- CaSi<sub>2</sub>B<sub>2</sub>O<sub>8</sub> (No. 147), temperature: 300, mass of: Si, mass: 72.6: Boltzmann equation in PET-MAD, on a structure that the potential relaxed and DFT didn't, with Si's mass set to 72.6 share of the lattice thermal conductivity that is tunnelling between modes at 300 K by the Boltzmann equation in a learned potential, with one element's mass changed 1.94 %, share of the heat-carrying phonons' scattering that is by four-phonon collisions at 300 K by the Boltzmann equation in a learned potential, with one element's mass changed 4.6 %, free path beyond which half of the heat is carried at 300 K by the Boltzmann equation in a learned potential, with one element's mass changed 34.0 nm, lattice thermal conductivity along a at 300 K by the Boltzmann equation in a learned potential, with one element's mass changed 15.68 W/(m K), lattice thermal conductivity along b at 300 K by the Boltzmann equation in a learned potential, with one element's mass changed 15.68 W/(m K), lattice thermal conductivity along c at 300 K by the Boltzmann equation in a learned potential, with one element's mass changed 7.63 W/(m K)